Calculated properties

* alpha-quartz silica in P3_221, #154, defect pair of aluminum incorporated on the silicon sublattice and arsenic incorporated on the silicon sublattice (AlSi–AsSi), net magnetization 1 μB (q = -1), 0 μB (q = -2): r²SCAN (remark: one charge is never the lowest (negative U); the pair isn't bound at some charges) mass-weighted lattice relaxation ΔQ between the -1 and -2 charge states 2.97 amu^½ Å, max. atomic displacement, -1/-2 0.27 Å
* polar orthorhombic (Pca21) Hf0.5Zr0.5O2 with Al on 6.25% of the cation sites, Ti on 3.12% of the cation sites and compensating vacancies on 1.56% of the O sites, stress-free, one quasi-random Zr15Hf14Al2TiO63 cell, lowest unconstrained path found for polarization reversal in 32 formula units: r2SCAN+rVV10 (remark: not checked against measurements) ferroelectric switching barrier 24.4 meV per formula unit
* gas-phase reaction GeH4 + (CH3)2NNH2 → GeH3NHN(CH3)2 + H2: transition-state theory with Eckart tunneling on r2SCAN-D4//ωB97X-D3(BJ) (remark: the same calculation in ωB97M-V missed its lab check on rates) log₁₀[k_∞(100 °C)/(cm³ molec⁻¹ s⁻¹)] -39.4, log₁₀[k_∞(200 °C)/(cm³ molec⁻¹ s⁻¹)] -34.0, log₁₀[k_∞(300 °C)/(cm³ molec⁻¹ s⁻¹)] -30.4, log₁₀[k_∞(400 °C)/(cm³ molec⁻¹ s⁻¹)] -27.8
* magnesium oxide in Fm-3m, #225, titanium incorporated on the magnesium sublattice (TiMg), net magnetization 0 μB (q = +2), 1 μB (q = +1): r²SCAN (remark: the carrier changes its orbital on the way; from an extrapolated curve; such barriers missed their lab check, and real ones can be far lower) classical electron trapping barrier from configuration-coordinate potential energy curves, defect charge +2 before capture 0.72 eV
* amorphous In-Ga-Zn oxide (In:Ga:Zn = 10:1:1), Zn atom (bonded to 4 O at 1.90 to 2.01 Å), defect-free, quenched sample 6: r²SCAN (remark: such values missed their lab check; a learned potential made the glass) ⁶⁷Zn NMR quadrupolar coupling parameter C_Q -16.4 MHz, asymmetry η_Q of the quadrupole coupling tensor 0.57
* acetic acid adsorbed on bare amorphous HfO2, associative (non-dissociative) adsorption at 0.84 nm⁻²: ωB97M-V//r2SCAN+rVV10 (remark: not checked against measurements; one small patch, and a learned potential made the glass; at best metastable, as a reacted form is lower in r2SCAN+rVV10) adsorption energy (negative if bound) -2.02 eV
* Ir_i in amorphous GeS2, charge state +3, E_F at midgap, averaged over the lowest-energy site of each cell: r²SCAN (remark: not checked against measurements; a learned potential made the glass; charge or spin leaves the guest in some cells; the guest binds to a flaw of the glass in some cells) solution energy relative to bulk Ir 3.18 eV, solution energy referenced to the isolated Ir atom -3.92 eV
* hexafluorobutadiene adsorbed on bare GaAs(110), associative (non-dissociative) adsorption at 0.74 nm⁻²: HSE06-D3//r2SCAN+rVV10 (remark: the same calculation in r2SCAN+rVV10 missed its lab check) adsorption energy (negative if bound) -1.04 eV
* 4H-silicon carbide, defect pair of beryllium incorporated on the silicon sublattice and magnesium incorporated on the silicon sublattice (BeSi–MgSi), kk configuration on Si sites, total magnetic moment 0 μ_B for q = -2 and 1 μ_B for q = -3, metastable configuration for q = -3: HSE06 (remark: the spin is unsure; the pair isn't bound at some charges; other motions may carry the capture; such barriers missed their lab check, and real ones can be far lower) Marcus-theory energy barrier to hole capture, initial charge -3 0.53 eV
* aqueous cleavage of the Si-O bond of SiF3-OSO2OH (a cluster model of SiO2 in sulfuric acid) by water (helped by H3PO4), microsolvated by 3 extra waters, 1 mol/L etchant, associative route: ωB97M-V/SMD//B3LYP-D4 (remark: this method missed its lab check; a lower path may exist) in vacuo electronic energy contribution to the free energy of activation at 25 °C -14.1 kJ mol⁻¹, implicit solvation contribution to the free energy barrier at 25 °C 53.5 kJ mol⁻¹, ΔZPVE term in ΔG‡ (25 °C) -7.8 kJ mol⁻¹, thermal enthalpy component of the free energy barrier at 25 °C 1.0 kJ mol⁻¹, activation entropy term −TΔS‡ at 25 °C -4.7 kJ mol⁻¹
* amorphous oxide of Ga and Zn in the atomic ratio 5:1, Ga atom (bonded to 4 O; 2.58 Å from the defect) at interstitial H (charge +1; as a hydroxyl; nearest metals Ga at 2.3 Å, Ga at 2.4 Å, Ga at 2.6 Å, Zn at 2.6 Å and Ga at 3.1 Å): LAK on r2SCAN geometries (remark: such values missed their lab check; a learned potential made the glass) ⁷¹Ga NMR quadrupolar coupling parameter C_Q 14.3 MHz
* AlF adsorbate on D0₂₃-type ZrAl3(110), Al termination: RPBE//rev-vdW-DF2 (remark: the same calculation in rev-vdW-DF2 missed its lab check) adsorption energy E_ads (negative = bound) -1.51 eV, formation energy relative to Al(s), HF(g) and H2(g) -1.45 eV
* Ge3≡Ge• dangling bond near the Al2O3/Ge(001) interface, 0.7 Å into the Ge from interface 1, the upper (001) face of Ge against Al2O3, total charge 0, reaction: among the atoms of Ge-H + HF, a step that breaks Ge-F, Ge-H, Ge-O, Al-O, O-Al and O-H and forms Ge-O, Ge-O, Ge-F, Al-O, Al-O, Al-F and H-H: RPBE (remark: one path at one site in one model; a more direct path may be much lower; an end point may not be fully relaxed; may include a change elsewhere in the stack; more than one step, with one saddle converged; the path dips below its start; not checked against measurements) forward barrier height 0.99 eV
* Ta-doped cubic SrTiO3 (Pm-3m) with 3.7% of the Ti sites substituted (6.2×10²⁰ cm⁻³), non-SOC calculation, ordered array of neutral impurities, host at its undoped r2SCAN lattice constants: r²SCAN (remark: not checked against measurements; forms that distort the whole host were lower) Fermi level relative to the conduction band minimum in the rigid-band model of the undoped host with the same number of electrons 0.112 eV, rigid-band density of states at the Fermi level of the undoped host at the same electron concentration 9.3e+21 per eV per cm³
* gas-phase ligand-exchange reaction ReF6 + SiH(CH3)3 → ReHF5 + SiF(CH3)3: transition-state theory with Eckart tunneling on r2SCAN-D4//ωB97X-D3(BJ) (remark: not checked against measurements; part of the path wasn't followed, so the barrier may be higher; strong spin-orbit coupling is left out) log₁₀[k_∞(100 °C)/(cm³ molec⁻¹ s⁻¹)] -19.8, log₁₀[k_∞(200 °C)/(cm³ molec⁻¹ s⁻¹)] -18.7, log₁₀[k_∞(300 °C)/(cm³ molec⁻¹ s⁻¹)] -18.0, log₁₀[k_∞(400 °C)/(cm³ molec⁻¹ s⁻¹)] -17.5
* polar Pca2_1 Hf0.5Zr0.5O2(001) slab between the (110) faces of two tungsten electrodes shorted together, t = 8 cation layers, cation-ordered, W (bcc) strained to lattice-match the film, abrupt monodomain model, P = 0 for cubic fluorite, upper interface with Y on every outermost cation site and 1/2 V_O per site, P down (away from the upper interface): RPBE on r2SCAN+rVV10 geometries (remark: not checked against measurements) out-of-plane electric field in the film (negative when opposite to the polarization) -3.2 MV/cm
* ferroelectric Pca2_1 ZrO2(001) film sandwiched between Ti-terminated TiN(111) electrodes under short-circuit conditions, 8 cation planes thick, rock-salt TiN strained to fit the film, abrupt single-domain model, polarization counted from cubic fluorite, with 1/2 F added for each outermost cation at its top interface: RPBE on r2SCAN+rVV10 geometries (remark: not checked against measurements; a band edge is near the Fermi level in r2SCAN+rVV10, so carriers may spill into the film; electrons in the film probably pin an interface's barrier) difference in average electron barrier height of the two interfaces (polarization up minus down) 0.31 eV
* acid hydrolysis of the Si–C bond in the low-k organosilicate cluster model Si(OH)3-CH3 by aqueous H3O⁺, 1 M etchant, no further explicit water, direct path not via an adduct: ωB97M-V/SMD//B3LYP-D4 (remark: this method missed its lab check; a structure keeps a stray imaginary mode; with so few waters the barrier may be far off) Gibbs energy of activation at 25 °C taken as the largest increase from the reactants or any preceding minimum 128.9 kJ mol⁻¹, log10(k_Eyring/s⁻¹) per bond at 25 °C with 1 mol/L etchant -9.8, log_10 of the per-bond second-order Eyring rate constant (M⁻¹ s⁻¹) at 25 °C in the dilute limit -8.8
* gas-phase dissociation RuH(hfac)(CO)2 → Ru(hfac)(CO)2 + H, hfac: hexafluoroacetylacetonato: r2SCAN-D4//ωB97X-D3(BJ) (remark: not checked against measurements) BDE(0 K) 2.86 eV
* amorphous Ga2O3 (a-Ga2O3), Ga atom (bonded to 4 O; 2.81 Å from the defect) at interstitial H (charge +1; as a hydroxyl; nearest metals Ga at 2.4 Å, Ga at 2.4 Å, Ga at 2.8 Å, Ga at 3.0 Å and Ga at 3.3 Å): LAK on r2SCAN geometries (remark: such values missed their lab check; a learned potential made the glass; the sign means little, as η is near 1) ⁷¹Ga NMR quadrupolar coupling parameter C_Q -7.3 MHz
* quartz-type germanium dioxide, defect pair of nitrogen incorporated on the oxygen sublattice and hydrogen in an interstitial position (N_O–H_i), lowest-energy configuration for each charge state: r²SCAN (remark: not checked against measurements) ε(+/0) − E_v 0.63 eV, ∂(ε(+1/0) − E_VBM)/∂P 21 meV/GPa, pressure coefficient of E_C − ε(+1/0) 21 meV/GPa
* amorphous oxide of In and Zn in the atomic ratio 1:5, In atom (bonded to 5 O; 3.90 Å from the defect) at an O vacancy holding one H (charge +1; as H on metal; the missing O was bonded to 1 In and 3 Zn; nearest metals Zn at 2.0 Å, Zn at 2.2 Å, In at 2.6 Å, Zn at 2.7 Å and Zn at 3.2 Å): r²SCAN (remark: not checked against measurements; a learned potential made the glass; without the cell's charged background, about 0.2 eV higher per unit of positive charge; with the core hole its sign may differ) In 1s binding energy shift without final-state effects, relative to the In average in the defect-free film 0.55 eV, initial-state In 1s core-level binding energy shift relative to the same atom in the defect-free structure 0.04 eV
* amorphous mixed oxide of indium, gallium and zinc in the atomic proportions 2:3:1, Ga atom (bonded to 4 O; 2.57 Å from the defect) at interstitial H (charge +1; as a hydroxyl; nearest metals Ga at 2.5 Å, Ga at 2.6 Å, Ga at 2.6 Å, Zn at 2.7 Å and In at 2.8 Å): HSE06 on r2SCAN geometries (remark: such values missed their lab check; a learned potential made the glass; the sign means little, as η is near 1) ⁷¹Ga NMR quadrupolar coupling parameter C_Q 17.9 MHz
* TaBr5(ads) → TaBr4(ads) + Br(ads) on Si-terminated TaSi2(10-12), N(CH3)2-precovered at 3.9 nm⁻², slab cell with a surface area of 1.53 nm²: harmonic transition-state theory on optB88-vdW//rev-vdW-DF2 (remark: the same calculation in rev-vdW-DF2 missed its lab check on clean surfaces' barriers; it may split as it lands; the surface itself rearranges; may be too fast, as any rise to the separated fragments isn't counted) log10 k_f(200 °C) in s⁻¹ 5.8, log10 k_f(300 °C) in s⁻¹ 7.1, log10 k_f(400 °C) in s⁻¹ 7.9